First-principles data

CHGNet 0.3.0 (machine-learned potential) gives InGaZnO4 (IGZO) [R3m, rhombohedral] a min. optical phonon freq. at Γ (imag. as negative) of 80.40 1/cm.

DFT-PBE gives Na2TiCl6 [Fm-3m] a min. optical phonon freq. at Γ (imag. as negative) of -81.84 1/cm, an average ε∞ of 3.510, a zero-frequency electronic refractive index (directional average) of 1.873 and an extraordinary minus ordinary refractive index of 0.000.

SevenNet-l3i5 (machine-learned potential) gives CaCuOTe [Pmmm, orthorhombic] a min. optical phonon freq. at Γ (imag. as negative) of -147.3 1/cm.

CHGNet 0.3.0+D3(BJ) (machine-learned potential) predicts that MgAgP [Pnma, orthorhombic] (+1.5% (001) biaxial strain) has a min. optical phonon freq. at Γ (imag. as negative) of 51.33 1/cm.

PET-MAD-S 1.6 (machine-learned potential) gives HgPbSe2 [P4/mmm, tetragonal] a min. optical phonon freq. at Γ (imag. as negative) of 29.38 1/cm.

DFT-PBE gives BeZnO2 [P3m1, trigonal] (uniaxially strained by -1.5% along [1-100]) a min. optical phonon freq. at Γ (imag. as negative) of 176.2 1/cm and an average ε∞ of 3.859.

SevenNet-0 (machine-learned potential) gives SiO2 [I41/amd] a min. optical phonon freq. at Γ (imag. as negative) of 301.5 1/cm.

DFT-PBE gives Rb2SnO2 [P212121, orthorhombic] (-1.5% (001) biaxial strain) a min. optical phonon freq. at Γ (imag. as negative) of 28.91 1/cm.

SevenNet-0 (machine-learned potential) gives ordered Hf0.5Zr0.5O2 [P-4m2, tetragonal] (+1.5% (001) biaxial strain) a min. optical phonon freq. at Γ (imag. as negative) of -38.96 1/cm.

PET-OMat-S+D3(BJ) (machine-learned potential) gives SnO [Pmn21] a min. optical phonon freq. at Γ (imag. as negative) of 97.78 1/cm.

PET-OMat-S (machine-learned potential) predicts that SrLi4CTe [R3m] has a min. optical phonon freq. at Γ (imag. as negative) of 59.96 1/cm.

PET-OMAD-S (machine-learned potential) gives Ag5PdSn2 [Pmm2, orthorhombic] a min. optical phonon freq. at Γ (imag. as negative) of 56.95 1/cm.

PBE+D3 predicts that wurtzite indium antimonide (uniaxially strained by +0.8% along [1-100]) has a min. optical phonon freq. at Γ (imag. as negative) of 22.58 1/cm.

PET-MAD-S 1.6 (machine-learned potential) gives TiNbAl4 [P2, monoclinic] a min. optical phonon freq. at Γ (imag. as negative) of -100.2 1/cm.

EAM (force field) gives CoPtAl [P3m1] (remark: doubtful: it relaxed to a cell whose proportions differ from the given one's by over 8%) a min. optical phonon freq. at Γ (imag. as negative) of 93.89 1/cm.

DFT-PBEsol gives a nanosheet of TaS2 (tantalum disulfide) a min. optical phonon freq. at Γ (imag. as negative) of 227.5 1/cm.

BLYP predicts that antiperovskite Ni3ZnN (same cell size and shape as Mn3ZnN) has a min. optical phonon freq. at Γ (imag. as negative) of 92.12 1/cm.

DFT-PBE predicts that a nanosheet of MoS2 (molybdenum disulfide) (-0.5% uniaxial strain along the shortest lattice vector) has a min. optical phonon freq. at Γ (imag. as negative) of 276.7 1/cm.

MACE-MPA-0 (machine-learned potential) predicts that TbIn2Ga [Fm-3m] has a min. optical phonon freq. at Γ (imag. as negative) of 53.89 1/cm.

DFT-PBEsol gives TiW [Cmmm] (+2% biaxial strain in the (001) plane) a min. optical phonon freq. at Γ (imag. as negative) of 152.0 1/cm.

DFT-PBE gives WC-type MoN [P-6m2] (-3% biaxial strain in the (0001) plane) a min. optical phonon freq. at Γ (imag. as negative) of 514.8 1/cm.

DFT-PBEsol gives Mg2HgSeTe2 [P3m1, trigonal] (same cell size and shape as Cd2HgSeTe2) a min. optical phonon freq. at Γ (imag. as negative) of 25.13 1/cm.

WC gives 2H-silicon carbide (uniaxially strained by -1.5% along [0001]) a min. optical phonon freq. at Γ (imag. as negative) of 253.1 1/cm.

rev-vdW-DF2 gives B2NP [P-6m2, hexagonal] a min. optical phonon freq. at Γ (imag. as negative) of -223.3 1/cm.